romarchite (SnO), substitutional aluminum impurity at the tin site, -0.75% (001) epitaxial strain, dopant fraction 1/16 by vdW-DF-C09 → density of states within about 0.4 eV of the Fermi energy 0.088 states/eV per atom